PBE0 predicts that LuAlO$_{3}$ (space group R$\bar{3}$c, #167) has a calculated smallest direct gap of 7.715 eV.
GW (G₀W₀@LDA) predicts that zinc-blende SiC (-1% uniaxial strain along [001]) has a calculated smallest direct gap of 5.654 eV. In the lab, unstrained SiC (3C, F-43m) shows a smallest direct gap of 6.0 eV (298 K).
PBEsol0 gives TaN (space group I41md) (-1.5% biaxial strain in the (110) plane, other dimensions held) a calculated smallest direct gap of 1.874 eV.
LDA predicts that WMoO$_{6}$ (space group P2$_{1}$/m, #11) has a calculated smallest direct gap of 1.898 eV.